[r2SCAN+rVV10] amorphous organosilicate dielectric (SiCOH) averaging 0.67 methyl groups per silicon atom (simulated as Si27C18O45H54), reaction Si-O + CH3OH → Si-OCH3 + H-O of one molecule with one Si-O bond, at one 1.63 Å bond picked for a low transition state and for a low product, with the attacked Si bonded to 4 O, and the leaving O to 2 Si at an angle of 126° to the bond, with the molecule beside it, before it reacts (remark: the glass is a bond-switching model): Bader charge on the attacked Si atom = 3.26 e, net Bader charge on the departing O = -1.64 e, net atomic charge of the molecule's O from Bader analysis = -1.17 e, AIM charge on the hydrogen atom being transferred = 0.61 e
[HSE06] zinc-blende gallium arsenide (F-43m, #216), C at the Ga position, defect charge of +1: direction-independent on-site spring constant k of carbon = 11.9 eV/Å²
[LAK on r2SCAN geometries] amorphous In-Ga-Zn-O (In:Ga:Zn = 1:3:2), Ga atom (bonded to 4 O; 3.62 Å from the defect) at an O vacancy holding one H (charge -1; as H on metal; the missing O was bonded to 2 In, 1 Ga and 1 Zn; nearest metals Ga at 1.8 Å, In at 1.9 Å, Zn at 2.6 Å, In at 3.0 Å and Ga at 3.6 Å) (remark: such values missed their lab check; a learned potential made the glass; it may ionize in a larger cell; metals trap two of the electrons, and in HSE06 such forms are almost never as stable as charge +1): quadrupole interaction constant C_Q of the ⁷¹Ga nucleus = -17.2 MHz
[rev-vdW-DF2] (110) face of bare molybdenum, ordered monolayer of the carboxylic acid C7H6O2 (R-COOH → RCOO* + ½ H2, R = phenyl), 4.77 × 10¹⁴ molecules/cm², 2 per cell (remark: a carboxylate has bent over, and binds through its carbon too): mean molecule–substrate bond count = 4 per molecule, average O(molecule)–Mo(surface) bond distance = 2.14 Å, average C(molecule)–Mo(surface) bond distance = 2.50 Å
[optB88-vdW//r2SCAN+rVV10] bare copper(111), trimethylaluminium adsorbed on a full inhibitor layer of butanethiol (bound by BuSH → C4H9S* + ½ H2; 6.1 per nm²), A = 1.48 nm² per cell (remark: not checked against measurements): molecular adsorption energy (negative if bound) = -0.46 eV
[PBE0-D3(BJ)//ωB97X-D3(BJ)] gas-phase ion-pair formation e⁻ + MoCp2Cl → MoCp2⁺ + Cl⁻ + e⁻ (remark: not checked against measurements): thermochemical onset at 0 K = 5.74 eV
[LAK on r2SCAN geometries] amorphous In-Ga-Zn-O (In:Ga:Zn = 1:4:1), Ga atom (bonded to 5 O; to 4 O without the defect; 3.27 Å from the defect) at an O vacancy (charge +2; the missing O was bonded to 3 Ga; nearest metals Ga at 1.8 Å, Ga at 2.1 Å, Ga at 2.3 Å, In at 2.8 Å and Ga at 3.3 Å) (remark: such values missed their lab check; a learned potential made the glass; includes a lasting rearrangement of the glass): quadrupole interaction constant C_Q of the ⁷¹Ga nucleus = -13.5 MHz
[RPBE//rev-vdW-DF2] elementary step CCCCC* + * → CCCC* + C* on Ir(111): intrinsic activation energy of the surface step, from the adsorbed reactant = 1.38 eV
[rev-vdW-DF2] an adlayer of SiCl on Ni/Si-terminated NiSi(111), 1.16 nm² cell: work function at a coverage of 8.6 per nm² = 5.80 eV, mean atoms-in-molecules (Bader) net charge per adsorbate at 8.6 per square nanometre = 0.06 e, work function at a coverage of 9.5 per nm² = 5.51 eV, mean atoms-in-molecules (Bader) net charge per adsorbate at 9.5 per square nanometre = 0.06 e
[ωB97M-V//r2SCAN+rVV10] aniline adsorbed on bare AlN(10-10), adsorbed without dissociation, 1.08/nm² (remark: not checked against measurements): energy of adsorption, negative when adsorption is favorable = -2.44 eV
[HSE06] ZrBe5 (P6/mmm), r2SCAN structure: ballistic conductance per unit area across the (0001) plane = 0.352 ×10¹⁵ S/m², ballistic conductance per unit area across the (10-10) plane = 0.393 ×10¹⁵ S/m², ballistic conductance per unit area across the (11-20) plane = 0.392 ×10¹⁵ S/m², ballistic conductance per unit area across the (10-11) plane = 0.381 ×10¹⁵ S/m²
[r2SCAN ΔSCF on r2SCAN+rVV10 geometries] clean (110) surface of tungsten, Si atom (in Cl2Si; bonded to 2 Cl, and to 4 W of the surface) of reacted Si2Cl6 (split into ClSi (on W), Cl2Si (on W) and 3 × Cl (on W)), θ = 0.88 nm⁻² (remark: its lab check passed, but had no case like this; other products may be lower): Si 2p3/2 BE (vs. EF, one-point calibration to experiment) = 100.15 eV